[r2SCAN with semicore states] a-In–Ga–Zn–O with cation ratio In:Ga:Zn = 1:1:2, O atom (bonded to 1 In, 1 Ga and 2 Zn at 1.90 to 2.25 Å), non-defective cell, melt-quench realization 4 (remark: such values missed their lab check; a learned potential made the glass): C_Q (e²qQ/h) of ¹⁷O = 3.11 MHz
[r2SCAN meta-GGA] a-In–Ga–Zn–O with cation ratio In:Ga:Zn = 1:3:2, O atom (bonded to 2 In and 1 Ga; 3.25 Å from the defect) at interstitial H (charge -1; as H on metal; nearest metals Zn at 1.7 Å, In at 1.8 Å, Ga at 2.8 Å, In at 3.2 Å and Zn at 3.2 Å) (remark: such values missed their lab check; a learned potential made the glass; the structure isn't a minimum in HSE06; usually not the lowest form at this charge): C_Q (e²qQ/h) of ¹⁷O = 5.80 MHz, EFG asymmetry parameter η = 0.23
[HSE06 on r2SCAN geometries] amorphous In-Ga-Zn oxide (In:Ga:Zn = 4:2:3), O atom (bonded to 2 Ga and 1 Zn; to 1 In, 2 Ga and 1 Zn without the defect; 3.84 Å from the defect) at an O vacancy (charge +2; the missing O was bonded to 2 In, 1 Ga and 1 Zn; nearest metals Zn at 2.0 Å, In at 2.3 Å, In at 2.4 Å, Ga at 2.5 Å and Ga at 2.7 Å) (remark: such values missed their lab check; a learned potential made the glass; the sign means little, as η is near 1): C_Q (e²qQ/h) of ¹⁷O = 3.46 MHz
[HSE06 on r2SCAN geometries] amorphous In-Ga-Zn oxide (In:Ga:Zn = 5:1:6), O atom (bonded to 2 In and 1 Zn; 3.32 Å from the defect) at interstitial H (charge -1; as H on metal; nearest metals Zn at 1.7 Å, Zn at 1.7 Å, Ga at 2.8 Å, Zn at 3.0 Å and In at 3.1 Å) (remark: such values missed their lab check; a learned potential made the glass; usually not the lowest form at this charge): C_Q (e²qQ/h) of ¹⁷O = 4.76 MHz
[r2SCAN meta-GGA] a-InGaZnO4 model prepared by cooling at 270 K/ps, O atom (bonded to 1 In and 2 Zn; to 1 In, 1 Ga and 2 Zn without the defect; 2.54 Å from the defect) at an O vacancy (charge 0; the missing O was bonded to 2 In, 1 Ga and 1 Zn; nearest metals Ga at 1.5 Å, Zn at 2.2 Å, In at 2.3 Å, In at 2.8 Å and Ga at 3.3 Å) (remark: such values missed their lab check; a learned potential made the glass): C_Q (e²qQ/h) of ¹⁷O = -3.92 MHz, EFG asymmetry parameter η = 0.87
[r2SCAN meta-GGA] amorphous In-Ga oxide (In:Ga = 1:1), O atom (bonded to 2 In and 1 Ga; 2.81 Å from the defect) at interstitial H (charge -1; as H on metal; nearest metals Ga at 1.6 Å, In at 1.8 Å, Ga at 3.3 Å, In at 3.3 Å and In at 3.5 Å) (remark: such values missed their lab check; a learned potential made the glass; usually not the lowest form at this charge; includes a lasting rearrangement of the glass): C_Q (e²qQ/h) of ¹⁷O = 4.54 MHz, EFG asymmetry parameter η = 0.21
[r2SCAN meta-GGA] a-In–Ga–Zn–O with cation ratio In:Ga:Zn = 10:1:1, O atom (bonded to 4 In at 2.10 to 2.58 Å), non-defective cell, melt-quench realization 2 (remark: such values missed their lab check; a learned potential made the glass): C_Q (e²qQ/h) of ¹⁷O = -2.99 MHz, EFG asymmetry parameter η = 0.82
[r2SCAN with semicore states] amorphous In-Ga-Zn oxide (In:Ga:Zn = 4:1:1), O atom (bonded to 1 In and 3 Zn at 1.97 to 2.14 Å), defect-free, quenched sample 1 (remark: such values missed their lab check; a learned potential made the glass): C_Q (e²qQ/h) of ¹⁷O = 1.88 MHz
[r2SCAN meta-GGA] amorphous In-Ga-Zn oxide (In:Ga:Zn = 1:2:1), O atom (bonded to 2 In and 2 Ga; 2.73 Å from the defect) at interstitial H (charge -1; as H on metal; nearest metals Ga at 1.5 Å, Ga at 2.7 Å, In at 2.8 Å, Ga at 3.0 Å and Ga at 3.0 Å) (remark: such values missed their lab check; a learned potential made the glass; usually not the lowest form at this charge; includes a lasting rearrangement of the glass): C_Q (e²qQ/h) of ¹⁷O = 2.09 MHz, EFG asymmetry parameter η = 0.71
[r2SCAN meta-GGA] amorphous In-Ga-Zn oxide (In:Ga:Zn = 5:1:3), O atom (bonded to 2 In, 1 Ga and 1 Zn; 2.54 Å from the defect) at interstitial H (charge -1; as a hydroxyl; nearest metals In at 2.4 Å, In at 2.6 Å, In at 2.6 Å, Ga at 2.7 Å and In at 3.0 Å) (remark: such values missed their lab check; a learned potential made the glass; the structure isn't a minimum in HSE06; it may ionize in a larger cell; metals trap two of the electrons, and in HSE06 such forms are almost never as stable as charge +1): C_Q (e²qQ/h) of ¹⁷O = -3.11 MHz, EFG asymmetry parameter η = 0.88
[r2SCAN meta-GGA] a-In–Ga–Zn–O with cation ratio In:Ga:Zn = 1:1:4, O atom (bonded to 1 In and 3 Zn at 1.95 to 2.26 Å), non-defective cell, melt-quench realization 4 (remark: such values missed their lab check; a learned potential made the glass): C_Q (e²qQ/h) of ¹⁷O = -2.14 MHz, EFG asymmetry parameter η = 0.39
[r2SCAN with semicore states] amorphous In-Ga-Zn oxide (In:Ga:Zn = 2:1:1), O atom (bonded to 3 In and 1 Zn at 2.08 to 2.45 Å), defect-free, quenched sample 6 (remark: such values missed their lab check; a learned potential made the glass): C_Q (e²qQ/h) of ¹⁷O = 4.41 MHz
[HSE06 on r2SCAN geometries] a-GaZnO (Ga:Zn = 1:1), O atom (bonded to 1 Ga and 2 Zn; 3.94 Å from the defect) at interstitial H (charge +1; as a hydroxyl; nearest metals Zn at 2.4 Å, Zn at 2.4 Å, Zn at 2.5 Å, Ga at 2.6 Å and Ga at 2.7 Å) (remark: such values missed their lab check; a learned potential made the glass; includes a lasting rearrangement of the glass): C_Q (e²qQ/h) of ¹⁷O = 5.45 MHz
[LAK on r2SCAN geometries] a-InGaO (In:Ga = 1:2), O atom (bonded to 1 In and 2 Ga; 3.27 Å from the defect) at an O vacancy (charge 0; the missing O was bonded to 4 In; nearest metals In at 1.9 Å, In at 2.1 Å, In at 2.2 Å, Ga at 3.3 Å and In at 3.6 Å) (remark: such values missed their lab check; a learned potential made the glass): C_Q (e²qQ/h) of ¹⁷O = 4.85 MHz
[r2SCAN meta-GGA] a-InZnO (In:Zn = 2:1), O atom (bonded to 3 In and 1 Zn; 3.20 Å from the defect) at an O vacancy holding two H (charge 0; as two H on metals; the missing O was bonded to 4 In; nearest metals In at 2.1 Å, In at 2.2 Å, In at 2.7 Å, In at 3.0 Å and In at 3.5 Å) (remark: such values missed their lab check; a learned potential made the glass; the structure isn't a minimum in HSE06): C_Q (e²qQ/h) of ¹⁷O = -1.36 MHz, EFG asymmetry parameter η = 0.48
[LAK on r2SCAN geometries] a-In–Ga–Zn–O with cation ratio In:Ga:Zn = 1:3:6, O atom (bonded to 2 Ga and 1 Zn; 3.08 Å from the defect) at an O vacancy holding two H (charge +2; as one H on metal and a hydroxyl; the missing O was bonded to 1 Ga and 3 Zn; nearest metals Ga at 1.8 Å, Zn at 2.1 Å, Zn at 2.3 Å, Zn at 2.8 Å and Zn at 3.3 Å) (remark: such values missed their lab check; a learned potential made the glass; the structure isn't a minimum in HSE06): C_Q (e²qQ/h) of ¹⁷O = 5.03 MHz
[HSE06 on r2SCAN geometries] a-In–Ga–Zn–O with cation ratio In:Ga:Zn = 3:1:2, O atom (neighbours Zn at 1.93 Å (which has 3 O), In at 2.03 Å (5 O), In at 2.06 Å (5 O); 2.8 Å from the defect) at interstitial H (charge -1; as H on metal; nearest metals Zn at 1.6 Å, Zn at 1.7 Å, Ga at 3.1 Å, In at 3.3 Å and In at 3.3 Å) (remark: such values missed their lab check; a learned potential made the glass; usually not the lowest form at this charge): C_Q (e²qQ/h) of ¹⁷O = 5.00 MHz, EFG asymmetry parameter η = 0.61
[HSE06 on r2SCAN geometries] a-In–Ga–Zn–O with cation ratio In:Ga:Zn = 2:2:1, O atom (bonded to 1 In, 1 Ga and 1 Zn; 3.72 Å from the defect) at interstitial H (charge -1; as a hydroxyl; nearest metals Zn at 2.6 Å, In at 2.7 Å, In at 2.8 Å, In at 3.0 Å and Ga at 3.2 Å) (remark: such values missed their lab check; a learned potential made the glass; metals trap two of the electrons, and in HSE06 such forms are almost never as stable as charge +1; includes a lasting rearrangement of the glass; the sign means little, as η is near 1): C_Q (e²qQ/h) of ¹⁷O = 5.53 MHz
[HSE06 on r2SCAN geometries] a-GaZnO (Ga:Zn = 1:5), O atom (bonded to 1 Ga and 3 Zn; 3.20 Å from the defect) at interstitial H (charge -1; as H on metal; nearest metals Zn at 1.6 Å, Zn at 1.8 Å, Zn at 2.6 Å, Ga at 2.9 Å and Zn at 3.2 Å) (remark: such values missed their lab check; a learned potential made the glass; usually not the lowest form at this charge): C_Q (e²qQ/h) of ¹⁷O = 2.74 MHz